{"compound": "amorphous InGaZnO4", "system": "O atom (neighbours Ga at 1.81 Å (which has 4 O), Ga at 1.86 Å (4 O), In at 2.23 Å (6 O); 2.62 Å from the defect) at an O vacancy (charge +2; the missing O was bonded to 1 In, 1 Ga and 2 Zn; nearest metals Zn at 1.9 Å, Ga at 2.1 Å, Zn at 2.5 Å, In at 3.0 Å and Ga at 3.1 Å), broadening = 1 eV, energy calibrated to expt. ZnO peak", "method": "r²SCAN with half a core hole", "remark": "not checked against measurements; a learned potential made the glass", "O K-edge absorption cross section at the 1st of 3 peaks [Mb]": 1.06, "O K-edge XANES peak height (absolute cross section, 2nd of 3 peaks) [Mb]": 0.97, "photoabsorption cross-section σ at the 3rd of 3 O K-edge peaks [Mb]": 0.64}